{"formula": "TlAgF₆", "sg": "P1̄", "xc": "HSE06", "calculated Eg [eV]": 2.81}